{"formula": "methylated a-SiO2 (SiOCH model) with 2.8 Si-CH3 and 1.4 OH per nm²", "case": "reaction O-H* + MoO2Cl2 → O-MoO2Cl* + HCl at a full inhibitor layer of acetic acid (bound by AcOH + OH* → C2H3O2* + H2O; 0.7 per nm²), 1.45 nm² supercell", "xc": "ωB97M-V//r2SCAN+rVV10", "remark": "not checked against measurements; one patch of a glass that a learned potential made; the slab may have a lower form", "ETS relative to the separated reactants [eV]": 0.72, "ΔE‡ (from the adsorbed state) [eV]": 1.32, "reaction energy to the adsorbed products, relative to the separated reactants [eV]": 0.05, "E(separated products) − E(separated reactants) [eV]": 0.29}
{"formula": "hcp Ru(0001) / C2/m Al8Mo3(010) junction", "case": "stack order bottom → top, 14:1 coincidence-lattice match, strained by at most 2.4%, twist angle 9° between consecutive crystals' close-packed rows", "xc": "DFT-PBEsol", "remark": "the same calculation in r2SCAN missed its lab check; an idealized interface", "work of adhesion between lower Ru and upper Al8Mo3 [J m-2]": 4.35}
{"formula": "free-standing (101) slab of polar orthorhombic (Pca21) HfO2 with 8 cation layers", "case": "P ∥ c, 1 × (O → 2 F) per face, 36 Å² cell", "xc": "PBEsol on r2SCAN+rVV10 geometries", "remark": "not checked against measurements; includes the effect of the field from its faces' net charge; it may have no barrier to the lower form; only metastable", "surface excess energy per unit area, averaged over the top and bottom surfaces and referenced to the crystal and free HF and H2O at 0 K [J m-2]": 0.598, "formation energy relative to bulk monoclinic P21/c and gas-phase HF and H2O at 0 K [meV per cation]": 229.8, "reaction energy ΔEr of the pristine film with HF, releasing H2O, per O replaced by 2 F (negative if favourable) [eV]": -3.116}
{"formula": "β-Ga2O3", "sg": "C2/m", "case": "As on O's site, charge +2, spin 1/2, on the O site with 3 Ga at a mean 1.91 Å, about C1 symmetry, nucleus: O with 1 As at 1.83 Å and 2 Ga at 1.93 to 2.13 Å, 1.83 Å from the atom with the most spin", "xc": "PBEsol on HSE06 geometries", "remark": "this charge is never the stable one", "¹⁷O Fermi contact term [MHz]": -3.52, "axial component of the ¹⁷O hyperfine tensor, (A∥ − A_iso)/2 [MHz]": -10.2, "¹⁷O quadrupole coupling constant [MHz]": -5.84, "Voronoi atomic spin population ρ [electrons]": 0.057}
{"formula": "clean Mo(110)", "case": "Ti atom (bonded to 4 N, and to Mo of the surface) of intact adsorbed Ti(NMe2)4, coverage 0.89 × 10¹⁴ cm⁻²", "xc": "r2SCAN ΔSCF on r2SCAN+rVV10 geometries", "remark": "its lab check passed, but had no case like this; its calibration, in a metal, may not carry over; less sure for a transition metal in a compound", "Ti 2p3/2 binding energy (referenced to the Fermi level, calibrated to one measured line) [eV]": 454.79}
{"formula": "amorphous TiO2 with 4.1 OH per nm², carrying the product of O-H* + MoF6 → O-MoF5* + HF (with that O pulled off the surface in the product's settled form)", "case": "reaction MoOF5* + H2 → MoHF5(OH)*, 1.46 nm² supercell", "xc": "ωB97M-V//r2SCAN+rVV10", "remark": "not checked against measurements; one patch of a glass that a learned potential made; the precursor's own reaction is doubtful; the reference surface relaxed to a lower form", "ΔE‡ (from the adsorbed state) [eV]": 2.47, "ETS relative to the separated reactants [eV]": 2.44, "annealed-surface reaction energy, separated reactants to adsorbed products [eV]": 0.91}
{"formula": "bare Ru(0001)", "case": "reaction RuCpEt(CO)2 → Ru(C5H5)Et(CO)* + CO* (RuCpEt(CO)2 = dicarbonyl(cyclopentadienyl)(ethyl)ruthenium) at a full inhibitor layer of (dimethylamino)trimethylsilane (bound by SiMe3(NMe2) → SiC5H14N* + ½ H2; 1.9 per nm²), 1.57 nm² cell", "xc": "r2SCAN+rVV10", "remark": "not checked against measurements; the inhibitors move aside, over an unknown barrier; the top may be a constrained point on the way into the layer", "ETS relative to the separated reactants [eV]": -0.13, "change in transition-state energy due to the inhibitor (inhibited − uninhibited, most favorable site on each) [eV]": 3.04}
{"formula": "(MeCp)Ir(CHD)–purge–CH3OH–purge sequence for thermal ALD of Ir on Ir(111)", "case": "doses: 10 Pa for 2 s then 100 Pa for 10 s, with 5 s purges, chd: 1,3-cyclohexadiene", "xc": "a mean-field microkinetic model on r2SCAN+rVV10//rev-vdW-DF2 (worse than guessing on published processes)", "remark": "this model missed its lab check; the model has no sink for the precursor's carbon, so any that stays limits growth; no growth of Ir, with solid C favoured; that may be false, as this functional puts deposition too far uphill", "net Ir atom uptake per ALD cycle at 100 °C [atoms/nm²]": 0.00, "net Ir atom uptake per ALD cycle at 200 °C [atoms/nm²]": 0.00, "net Ir atom uptake per ALD cycle at 300 °C [atoms/nm²]": 0.00, "net Ir atom uptake per ALD cycle at 400 °C [atoms/nm²]": 0.00}
{"formula": "gas-phase dissociative electron attachment e⁻ + GaH2Ph → GaH2⁻ + Ph", "xc": "CCSD(T)//ωB97X-D3(BJ)", "remark": "not checked against measurements", "0 K thermochemical threshold energy [eV]": 2.60}
{"formula": "GaN(0001), with OH on three in four of the top Ga atoms and H2O on the rest", "case": "band of the O-H stretch of OH bonded to Ga (3 modes per cell), 1.0 nm² cell", "xc": "DFT-PBEsol", "remark": "not checked against measurements; the slab has an unscreened polarization field; rough, from few k-points", "IR intensity per cell summed over both in-plane directions [km/mol]": 160}
{"formula": "substitutional Ni at the Rh site 4.3 Å below the Al/Rh-terminated RhAl(110) surface", "xc": "r2SCAN+rVV10 on rescaled rev-vdW-DF2 geometries", "remark": "the same calculation in rev-vdW-DF2 missed its lab check on pure metals", "ΔE_subst with ferromagnetic Ni(s) as source and Rh(s) as sink [eV]": 1.24}
{"formula": "amorphous InGaZnO4 (cooled at 3 K/ps)", "case": "O atom (of a hydroxyl; neighbours Ga at 1.98 Å (which has 5 O), Ga at 2.04 Å (5 O), Zn at 2.40 Å (5 O); H at 0.963 Å; 0.96 Å from the defect) at interstitial H (charge -1; as a hydroxyl; nearest metals Ga at 2.6 Å, Ga at 2.6 Å, Zn at 3.1 Å, Zn at 3.1 Å and Zn at 3.2 Å)", "xc": "DFT (r2SCAN)", "remark": "such values missed their lab check; a learned potential made the glass; metals trap two of the electrons, and in HSE06 such forms are almost never as stable as charge +1; includes a lasting rearrangement of the glass", "¹⁷O C_Q [MHz]": -7.65, "asymmetry parameter of the nuclear quadrupole interaction": 0.51}